LAK on r2SCAN geometries predicts that a Zn atom (bonded to 4 O at 1.87 to 2.04 Å) in amorphous In-Ga-Zn oxide (In:Ga:Zn = 2:1:1) (defect-free, quenched sample 6) (remark: such values missed their lab check; a learned potential made the glass; the sign means little, as η is near 1) has a quadrupole coupling C_Q of ⁶⁷Zn of 18.0 MHz.
DFT (PBEsol) predicts that wurtzite AlN with Mg on 12.5% of the cation sites and Ge on 12.5% of the cation sites (stress-free, one quasi-random Al36Mg6Ge6N48 cell, single domain) (remark: the same calculation in r2SCAN+rVV10 missed its lab check) has a piezoelectric constant d33 of 6.2 pm/V, a piezoelectric constant d31 of -2.6 pm/V, a piezoelectric constant d15 of -3.5 pm/V and a piezoelectric constant d33,f of a clamped film (along c) of 4.56 pm/V.
LC-ωPBE-D3(BJ)/SMD//B3LYP-D4 predicts that H₃O⁺-assisted hydrolytic Si–C bond rupture in aqueous medium (Si(OH)₃-CH₂SiH₃ cluster for SiC or SiCO) (with 3 extra water molecules treated explicitly, 1 mol L⁻¹ etchant, via a dissociative pathway) (remark: this method missed its lab check; the change with temperature is unreliable; probably too high, as the hydronium must stay beside the bond) has a log10 of the Eyring rate per bond in s⁻¹ (80 °C, 1 mol/L of etchant) of -13.3 and a log10 of the Eyring rate per bond in s⁻¹ (160 °C, 1 mol/L of etchant) of -10.4.
ωB97X-D3(BJ) predicts that gaseous SiCl3(NH3)⁻ (singlet, in loosely held pieces, anion of: amminetrichlorosilicon) has a zero-point energy of 1.094 eV, a lowest harmonic wavenumber of 64 cm-1 and a highest harmonic wavenumber of 3585 cm-1.
ωB97M-V without VV10//ωB97X-D3(BJ) predicts that gaseous YH(OEt)2 (name: diethoxohydridoyttrium) (remark: not checked against measurements) has a mean static electronic polarizability of 15.6 Å³.
harmonic transition-state theory on rev-vdW-DF2 gives the reaction MeCpH* → (MeCp)* + H* on Ir(111) (MeCpH: 1-methylcyclopentadiene) (remark: this method missed its lab check on barriers) a log10 of the forward rate constant in s⁻¹ (200 °C) of 8.0, a log10 of the forward rate constant in s⁻¹ (300 °C) of 8.9, a log10 of the forward rate constant in s⁻¹ (400 °C) of 9.6, a log10 of the backward rate constant in s⁻¹ (300 °C, per site at unit coverages) of 4.7 and a log10 of the reaction probability per collision from the gas (300 °C) of 0.0.
B3LYP-D4/C-PCM with no outer waters predicts that [MoO₃F(OH)]²⁻ in aqueous solution (distorted trigonal bipyramidal, singlet) has a highest harmonic wavenumber of 3755 cm-1.
DFT-LDA gives SnS-structured monolayer SnTe (armchair-direction strain of +2%, laterally clamped, geometry optimization from a polar state) (remark: not checked against measurements) a 2D stress along the armchair axis (positive if tensile) of 0.81 N/m and a 2D stress along the zigzag axis (positive if tensile) of 0.48 N/m.
LAK ΔSCF on r2SCAN geometries predicts that an O atom (neighbours Zn at 2.05 Å (which has 4 O), Zn at 2.05 Å (4 O), Zn at 2.13 Å (3 O), In at 2.16 Å (5 O); 1.91 Å from the defect) at an O vacancy (charge 0; the missing O was bonded to 1 In and 3 Zn; nearest metals Zn at 1.4 Å, Zn at 1.8 Å, In at 2.0 Å, Zn at 2.5 Å and Zn at 3.1 Å) in amorphous In-Zn mixed oxide with a molar In-to-Zn ratio of 1:3 (remark: not checked against measurements; a learned potential made the glass; the structure isn't a minimum in HSE06) has a core-level O 1s binding-energy shift (relative to its element's mean in the defect-free film) of -0.18 eV.
r2SCAN+rVV10//rev-vdW-DF2 gives SiHI₂(ads) → SiI₂(ads) + H(ads) on Si-terminated PtSi(011) (axes b < a < c) (remark: the same calculation in rev-vdW-DF2 missed its lab check) an activation barrier from the adsorbed reactant of 0.60 eV.
hybrid DFT (HSE06) predicts that the tungsten-lithium pair (WIn–LiZn) in IGZO (InGaZnO₄) (P2/m, monoclinic) (cation-ordered supercell, global-minimum configuration found per charge state) (remark: the supercell may bias an open shell's anisotropy; a charge isn't stable at this strain; not checked against measurements) has a change in formation energy at a hydrostatic volume change of +1.5% (charge 0) of 73 meV and a change in formation energy at +2% biaxial strain in the (001) plane (charge 0) of 91 meV.
scalar-relativistic r2SCAN predicts that the manganese–krypton neutral-atom pair in isolation (lowest-lying state found, measured from the free-atom dissociation limit) (remark: not checked against measurements) has an interaction energy (1.2 Å apart) of 50.96 eV, an interaction energy (1.3 Å apart) of 34.27 eV, an interaction energy (1.4 Å apart) of 23.37 eV, an interaction energy (1.5 Å apart) of 16.14 eV, an interaction energy (1.6 Å apart) of 11.35 eV and an interaction energy (1.8 Å apart) of 5.400 eV.
RPBE ΔSCF on r2SCAN+rVV10 geometries predicts that a C atom (bonded to 3 H and C) of gaseous trimethyl(methylcyclopentadienyl)platinum (Pt(MeCp)Me3) (isolated, in vacuum) (remark: its lab check passed, but lacked some of these elements) has a core-level C 1s binding energy (from the vacuum level, calibrated to one measured line) of 290.73 eV and a core-level C 1s binding-energy shift (relative to C bonded to 4 H in gaseous CH4) of -0.11 eV.
PBEsol + Landauer transport gives Sn at the symmetric (112̄1)[11̄00] tilt GB in Ru (hcp) (Ru-site substitution, solute areal density 4.77 nm⁻²) (remark: the same calculation in r2SCAN missed its lab check on pure metals' clean boundaries; the solute changed the boundary's structure; may not be converged) a specific resistance added to the clean boundary's of 0.31 fΩ m², a specific resistance of 0.708 fΩ m², a mean electron reflection probability of 52.5 % and a Landauer conductance per area of 0.7421 ×10¹⁵ S/m².
B2GP-PLYP-D3(BJ)//ωB97X-D3(BJ) predicts that the gas-phase ion-pair formation e⁻ + GeMe3(NHtBu) → GeMe3⁻ + NHtBu⁺ (rearranged) + e⁻ (remark: not checked against measurements) has a thermochemical threshold energy at 0 K of 7.32 eV.
ωB97M-V/SMD//B3LYP-D4 with no outer waters gives [MoO₃(C₂H₃NO₂)]²⁻ in aqueous solution (distorted trigonal bipyramidal, singlet, ligand bound by 1 O on N and 1 carbonyl O; ligand, in any protonation state: acetohydroxamate) a HOMO energy of -8.142 eV, a LUMO energy (may be a diffuse state) of 1.038 eV, a continuum solvation energy of -866.0 kJ/mol and a dipole moment (about the center of mass) of 6.85 D.
r2SCAN-D4/SMD//B3LYP-D4 predicts that H₃PO₄ + Zr(OH)₃(OZrF₃) → ZrF₃(OP(O)(OH)₂) + Zr(OH)₄ in water (1 molar in pure water, molecules treated as undissociated, explicit solvent omitted) (remark: checked against only a few measurements) has a Gibbs energy of reaction at 25 °C of 5.1 kJ/mol.
r2SCAN+rVV10 predicts that wurtzite-structure GaN containing 12.5 at.% zinc and 12.5 at.% zirconium relative to total cations (stress-free, single Ga₃₆Zn₆Zr₆N₄₈ special quasirandom structure, collective polarization reversal through the hexagonal-BN-like intermediate) has a mean travel of the anions relative to the cations of 1.225 Å and an effective charge of an anion over its travel of -2.99 e.
hybrid DFT (HSE06) gives interstitial fluorine diffusion in hexagonal lanthanum oxide (path: the lowest for long-range travel within one plane, charge -1) (remark: not checked against measurements) a migration barrier of 0.99 eV, a migration volume (positive if pressure raises the barrier) of 21.0 Å³, a slope of the migration barrier with tensile biaxial strain in the (001) plane of 72 meV/%, a slope of the migration barrier with tensile strain under uniaxial stress along [100] (minimum over orientations) of -8 meV/% and a slope of the migration barrier with tensile strain under uniaxial stress along [100] (maximum over orientations) of 53 meV/%.
DFT (PBEsol) predicts that randomly placed Pt atoms on Ni sites in NiSi (Pnma) (6.2 per 100 lattice sites, or 12% of the Ni sites) has a typical distance from Pt to the nearest Pt of 3.64 Å, a typical distance from Pt to the nearest Ni of 2.68 Å, a typical distance from Pt to the nearest Si of 2.36 Å, a typical distance from Ni to the nearest Ni of 2.66 Å, a typical distance from Ni to the nearest Si of 2.27 Å and a typical distance from Si to the nearest Si of 2.63 Å.
HISS predicts that an O vacancy with added F near the interface of HfO2/SiO2 on Si0.75Ge0.25(001) strained to Si (in a-SiO₂, 0.1 Å from Si₀.₇₅Ge₀.₂₅/SiO₂ interface 1 at the top Si₀.₇₅Ge₀.₂₅(001) surface) (remark: one site in one model; the same calculation in HSE06 missed its lab check) has a transition level above valence band of Si0.75Ge0.25 (+1/-1) of 0.77 eV.
LC-ωPBE-D3(BJ)/SMD//B3LYP-D4 gives the aqueous cleavage of the Ge-Cl bond of Ge(OH)3-Cl by acid hydrolysis with H3O⁺ (3 further explicit waters, etchant at 1 mol/L, associative path) (remark: this method missed its lab check; probably too high, as the hydronium must stay beside the bond) a Gibbs energy of the reactant complex relative to the separated reactants (25 °C) of 32.5 kJ/mol, a Gibbs energy of the first transition state relative to the separated reactants (Ge-O forms, 25 °C) of 51.6 kJ/mol, a Gibbs energy of the first intermediate relative to the separated reactants (adduct, 25 °C) of 48.7 kJ/mol, a Gibbs energy of the second intermediate relative to the separated reactants (adduct, 25 °C) of 75.6 kJ/mol, a Gibbs energy of the third transition state relative to the separated reactants (Ge-Cl breaks, 25 °C) of 82.7 kJ/mol and a Gibbs energy of the product complex relative to the separated reactants (25 °C) of 57.3 kJ/mol.
DFT-LDA gives HfO₂:Lu (Pca2₁, 12.5% cation-site substitution, 3.12% of O sites vacant for charge balance) (cell relaxed to zero stress, single Hf₂₈Lu₄O₆₂ SQS, all units switched together via the tetragonal structure) (remark: the same calculation in r2SCAN+rVV10 missed its lab check; the tetragonal structure is distorted; real films switch at far lower fields) an intrinsic coercive field from the path's steepest slope (forward) of 11.5 MV/cm and an intrinsic coercive field from the path's steepest slope (backward) of 8.5 MV/cm.
r2SCAN+rVV10 gives a Hf atom (in Cl2Hf; bonded to 2 Cl, and to N of the surface) of the adsorbed product of the step HfCl3* → HfCl2* + Cl* (earlier: HfCl4 dissociates at its bond to Cl) on bare, unpassivated (100) TiN (adsorbate coverage of 0.86 per nm²) (remark: the product may have lower forms) a bond length Hf-Cl of 2.40 Å, a bond length Hf-N (to the surface) of 1.99 Å and a height above the adsorbate-free surface's top heavy atom of 2.0 Å.